We ran r2SCAN+rVV10 on Zr3Se2Br6 (P-3m1, no. 164) (no spin) and found that its theoretical density is 4.95 g/cc, its cohesive energy is 4.50 eV atom⁻¹ and its Fermi-level density of states is 0.489 per eV per atom.
When TlPt2O4 (P-1) is calculated with DFT-r2SCAN, the enthalpy of formation is -0.69 eV atom⁻¹.
We ran DFT-r2SCAN on FrAsS2 (Cc, no. 9) and found that its enthalpy of formation is -0.75 eV atom⁻¹.
We ran r2SCAN+U+rVV10 on TiVBr4F2 (P2/c, no. 13) and found that its theoretical density is 4.12 g/cc.
When K2TiS3 (C2/c, no. 15) is calculated with DFT-PBE, the theoretical density is 2.26 g/cc and the cohesive energy is 4.09 eV atom⁻¹.
When cubic CaZrF6 (Fm-3m) is calculated with r2SCAN0, the volume per atom is 19.2 Å³/atom.
When CaC2 (C11 tetragonal, I4/mmm) is measured, the density is 2.22 g/cm³. We ran DFT-r2SCAN on CaC2 (Immm, no. 71) and found that its theoretical density is 3.38 g/cc, its cohesive energy is 5.65 eV atom⁻¹ and its Fermi-level density of states is 0.24 per eV per atom.
When SrTa4O11 (Cmmm) (temperature: 1200) is calculated with PET-MAD, by classical dynamics at 300 K, the coefficient of linear thermal expansion (CLTE) at 300 K from MD simulations using a universal machine-learning potential is 3.5 ×10⁻⁶ K⁻¹.